First-principles data

Task: estimate the r²SCAN result for Mo4Ru5Rh3Co4 in Fmm2 (remark: doubtful: it includes the strain energy of another functional's geometry).
Answer: alloy formation enthalpy from the Pmm2 parent compounds MoRu2Co and MoRh2Co -0.535 meV/atom